Calculated properties

an individual Ru adatom on Ti(0001) at +1.5% (tensile) in-plane biaxial strain was studied in RPBE (remark: not checked against measurements), where its surface migration energy by the hopping mechanism, easiest direction equals 0.252 eV.
Within rev-vdW-DF2, the MoSi2(10-11) surface reaction SiH2F* → SiH2* + F* (hexagonal crystal structure, Si-terminated slab) (remark: not checked against measurements; the surface itself rearranges; a pose with a barely broken bond is lower) is found to have a reaction energy E_rxn, non-interacting separate adsorbates of -0.18 eV.
the attack of HF in water that breaks the Ge-Ge bond of GeH(GeH3)(SiH3)-GeH3 (a model cluster for SiGe) (3 further explicit waters, etchant at 1 mol/L, direct path with no adduct) was studied in LC-ωPBE-D3(BJ)/SMD//B3LYP-D4 (remark: this method missed its lab check; ωB97M-V's barriers for Ge and SiGe are far above those from measured etch rates), where its Δ‡G at 25 °C (greatest increase from the reactants or any preceding local minimum) equals 177.5 kJ/mol and its log10 of the Eyring rate constant per bond (s⁻¹) at 25 °C and 1 M etchant equals -18.3.
Within r²SCAN+rVV10, the reaction Cu(hfac)* + Cl* + Hhfac(g) → Cu(hfac)2* + HCl(g) at a top Cu atom (originally bonded to 4 Cl) on CuCl2 (001) (1.67 nm² cell) (remark: not checked against measurements; a lower magnetic state may exist; its electronic state is in doubt) is found to have a reaction energy for uptake of the ligand of 0.22 eV.
the reaction Ru(acac)* → Ru* + acac* on Ru(10-11) (acac: acetylacetonate) was studied in harmonic transition-state theory on optB88-vdW//rev-vdW-DF2 (remark: the same calculation in rev-vdW-DF2 missed its lab check on barriers; close to its periodic image, so may depend on the cell's size; the barrier may be too low, as DFT didn't follow the whole path), where its log₁₀ of the forward rate constant k_f (s⁻¹) at 200 °C equals 5.3, its log₁₀ of the forward rate constant k_f (s⁻¹) at 300 °C equals 6.5 and its log₁₀ of the forward rate constant k_f (s⁻¹) at 400 °C equals 7.3.
Within HSE06-D3(BJ)//r²SCAN+rVV10, the etch step (*F)3(*O)2(*OH)ZrF → the surface without it + ZrF4(g) (ZrF4 leaving; once the site has reacted with 4 HF) on adsorbate-free m-ZrO2(-111) (1.33 nm² cell) (remark: not checked against measurements; other bonds change too) is found to have a reaction energy to the separated products, at the best site found of 3.42 eV.
the gas-phase dissociative electron attachment e⁻ + ZnCl(Me-amd) → Zn(Me-amd) + Cl⁻ (Me-amd: N,N'-dimethylacetamidinato) was studied in ωB97M-V//ωB97X-D3(BJ) (remark: not checked against measurements), where its thermodynamic threshold energy at 0 K equals 1.11 eV.
Within optB88-vdW on rev-vdW-DF2 geometries, an ordered monolayer of the phosphonic acid C12H27O3P (R-PO(OH)2 → RPO3H* + ½ H2, R = dodecyl) on bare W(110) (4.72 molecules per nm², 1 per cell) (remark: this kind of calculation missed its lab check; such changes were mostly too negative; noisy by about 0.05 eV) is found to have a Φ_coated − Φ_uncoated of -3.10 eV.
Within r²SCAN on r²SCAN+rVV10 geometries, a C atom (bonded to H and 2 C; C-C 1.39 Å) of intact adsorbed pyridine on clean AlN(10-10) slab (coverage 1.08 per nm²) (remark: less sure, as electrons probably drifted into a level that the hole pulls down) is found to have a Bader charge of C with the core hole (hole charge included) of -1.21 e and a core-hole-induced increase in the adsorbate's Bader electron count (overestimates CT) of 0.40.
TiS (P-6m2) (r2SCAN structure) was studied in LAK, where its areal ballistic conductance for transport normal to the (0001) plane equals 0.0751 ×10¹⁵ S/m², its areal ballistic conductance for transport normal to the (10-10) plane equals 0.0784 ×10¹⁵ S/m², its areal ballistic conductance for transport normal to the (11-20) plane equals 0.0793 ×10¹⁵ S/m² and its areal ballistic conductance for transport normal to the (10-11) plane equals 0.0828 ×10¹⁵ S/m².
Within RPBE//rev-vdW-DF2, N2(ads) on Al3Ti(110) with Al termination (remark: the same calculation in rev-vdW-DF2 missed its lab check) is found to have an adsorbate binding energy (negative = attractive) of 0.15 eV and a formation energy relative to NH3(g) and H2(g) of 1.76 eV.
the breaking of the Ga-P bond in a cluster model of GaP, Ga(OH)2(H2O)-PH2, on reaction with OH⁻ in the aqueous phase (6 further explicit waters, etchant at 1 mol/L, an alternative to the lowest path found, hydrolysis) was studied in LC-ωPBE-D3(BJ)/SMD//B3LYP-D4 (remark: this method missed its lab check; the metal has fewer neighbors than in many solids, so may react far more easily than its film; the metal may hold too few waters; ωB97M-V's barriers on metals are below measured ones), where its Δ‡G at 25 °C (greatest increase from the reactants or any preceding local minimum) equals 85.5 kJ/mol.
Within optB88-vdW//rev-vdW-DF2, adsorbed CH3C(N)NC(CH2)CH2 on Cu(111) (remark: the same calculation in rev-vdW-DF2 missed its lab check) is found to have a ΔE_f (vs. CH4(g), NH3(g), H2(g)) of 6.39 eV.
Within ωB97M-V//PBE0-D3(BJ), the gas-phase reaction Si(NiPr2)(OMe)3 → SiH(OMe)3 + iPrN=CMe2 (remark: not checked against measurements) is found to have a ΔrH(298 K) of 144.0 kJ/mol, a Gibbs energy change on reaction at 298 K and 1 bar of 81 kJ/mol, a Gibbs energy change on reaction at 500 K and 1 bar of 38 kJ/mol and a Gibbs energy change on reaction at 700 K and 1 bar of -5 kJ/mol.
A surface Mo atom (bonded to 10 Mo, and to O of the adsorbate; 1.2 Å below the adsorbate-free surface's top heavy atom) beside reacted HCOOH (split into CHO2 (on Mo) and H (on O)) on O-covered Mo(110) (0.50 ML, threefold sites, 2×1) (coverage 0.89 per nm²) was studied in RPBE ΔSCF on r²SCAN+rVV10 geometries (remark: other products may be lower), where its Mo 3d5/2 core-level binding energy relative to E_F (calibrated against one experimental peak) equals 227.70 eV and its binding energy offset of the molybdenum 3d5/2 photoemission peak from the substrate's own peak equals -0.20 eV.
Within ωB97X-D3(BJ), gaseous MoCl⁺ (quintet, cation of: molybdenum monochloride) is found to have a Mo-Cl internuclear distance of 2.210 Å.
A Zn atom (bonded to 4 O at 1.99 to 2.06 Å) in amorphous mixed oxide of indium, gallium and zinc in the atomic proportions 3:1:2 (defect-free, quenched sample 5) was studied in LAK on r²SCAN geometries (remark: such values missed their lab check; a learned potential made the glass; the sign means little, as η is near 1), where its ⁶⁷Zn quadrupole coupling C_Q (eQV_zz/h) equals 17.1 MHz.
Within a collision-limit estimate on r²SCAN-D4//PBE0-D3(BJ), the gas-phase reaction HfCl3(OCH2CF3) → HfCl3 + OCH2CF3 (remark: not checked against measurements) is found to have a log10 of the upper-bound first-order rate constant (s⁻¹) in the high-pressure limit at 200 °C of -35.1, a log10 of the upper-bound first-order rate constant (s⁻¹) in the high-pressure limit at 300 °C of -25.6 and a log10 of the upper-bound first-order rate constant (s⁻¹) in the high-pressure limit at 400 °C of -18.9.
the reaction SiN(CH3)2* + H* → HN(CH3)2* + Si* on Si-terminated C49-TiSi2(021) (axes a < c < b) was studied in harmonic transition-state theory on r²SCAN+rVV10//rev-vdW-DF2 (remark: the same calculation in rev-vdW-DF2 missed its lab check on barriers; the saddle is only one stage's, and another may be higher; DFT didn't follow the whole path), where its log10 of the forward rate coefficient in s⁻¹ per surface site at 200 °C, for unit coverages of the reactants equals -4.1, its log10 of the forward rate coefficient in s⁻¹ per surface site at 300 °C, for unit coverages of the reactants equals -1.1, its log10 of the forward rate coefficient in s⁻¹ per surface site at 400 °C, for unit coverages of the reactants equals 0.9 and its common logarithm of the rate constant of the back reaction in s⁻¹ per site, at 300 °C and unit coverages equals 4.5.
A surface O atom (bonded to H and 2 Zn; accepting an H bond from O; 0.2 Å above the adsorbate-free surface's top heavy atom) beside reacted EtSH (split into C2H5S (on Zn) and H (on O)) on hydroxyl-terminated wurtzite ZnO(0001) with bridging OH at a surface density of 5.6 nm⁻² (coverage 0.92 per nm²) was studied in HSE06 ΔSCF on r²SCAN+rVV10 geometries (remark: its lab check passed, but had no case like this; the slab has an unscreened polarization field; the slab's own field lowers the top's lines by roughly 0.2 eV against the substrate's; other products may be lower), where its O 1s XPS binding energy referred to the vacuum level of the surface before adsorption and calibrated to a single measured peak equals 534.74 eV and its binding energy offset of the oxygen 1s photoemission peak from the substrate's own peak equals 1.63 eV.
Within r²SCAN+rVV10, a C atom (in C9H22N3, which has no bond to the surface; bonded to H, N and 2 C; one of 2 alike) of reacted N,N'-diisopropyl-N'',N''-dimethylguanidine (turned into C9H22N3 (with H from the slab, with no bond to the surface)) on hydroxylated α-cristobalite SiO2(101) (single silanols, 4.9 OH/nm²) (coverage 0.61 per nm²) (remark: other products may be lower) is found to have a bonded C–H distance of 1.10 Å, a bonded C–N distance of 1.47 Å, a min. C-C bond distance of 1.52 Å, a longest C–C bond of 1.53 Å and a perpendicular height above the outermost heavy atom of the adsorbate-free substrate of 2.2 Å.
Within LAK + Landauer transport, Ru solute at the Rh Σ5(210)[001] STGB (fcc) (substituting for Rh, 6.19 solute atoms per nm²) (remark: the same calculation in r2SCAN missed its lab check on pure metals' clean boundaries; may not be converged) is found to have a Δγ_GB (specific resistance change from the clean GB) of 0.128 fΩ m², a resistance-area product of 0.430 fΩ m², a mean electron reflectance of 50.5 % and a G/A (Landauer) of 1.175 ×10¹⁵ S/m².
a two-atom system of uncharged Zr and Ag in free space (lowest electronic state found, relative to the separate atoms) was studied in scalar-relativistic LDA (remark: not checked against measurements), where its E_int at R = 1.3 Å equals 50.27 eV, its E_int at R = 1.4 Å equals 31.85 eV, its E_int at R = 1.5 Å equals 19.96 eV, its E_int at R = 1.6 Å equals 12.19 eV, its E_int at R = 1.8 Å equals 3.783 eV and its E_int at R = 2 Å equals 0.015 eV.
Within PBEsol on r²SCAN+rVV10 geometries, a SrTiO3/LaAlO3 superlattice (perovskite structure, (110) orientation) (3 and 1 cation planes in turn, stress-free, space group Pmma, pseudocubic axes a ≤ b) (remark: not checked against measurements) is found to have a site-averaged aa component of the Ti Born effective charge tensor of 6.57 e, a mean Ti BEC along b of 6.57 e, an average c-axis Born charge of titanium of 7.07 e, a site-averaged aa component of the Al Born effective charge tensor of 3.96 e, a mean Al BEC along b of 3.96 e and an average c-axis Born charge of aluminum of 2.99 e.